Calculated properties

Compound	Case	Theory	Remark	Core-level C 1s binding-energy shift (relative to C bonded to 2 H and 2 C in gaseous EtCOOH) [eV]	Initial-state part of the C 1s shift (relative to C bonded to 2 H and 2 C in gaseous EtCOOH) [eV]	Final-state (screening) part of the C 1s shift (relative to C bonded to 2 H and 2 C in gaseous EtCOOH) [eV]
α-cristobalite SiO2(101) with 4.9 single silanols per nm²	C atom (in a molecule with no bond to the surface; bonded to 2 H and 2 C) of intact adsorbed EtCOOH, coverage 0.61 per nm²	r2SCAN ΔSCF on r2SCAN+rVV10 geometries	not checked against measurements	-0.31	0.38	-0.69